Calculated properties

| Crystal | System | Functional | ⟨d$_{NN}$⟩ [Å] | Shortest center-to-vertex distance in the O coordination polyhedron [Å] | Largest O–ligand distance in the first coordination shell [Å] |
|---|---|---|---|---|---|
| cubic perovskite LaAlO$_3$ | +2% equibiaxial strain in (001), other strain components zero | DFT (PBE) | 2.085 | 1.906 | 1.944 |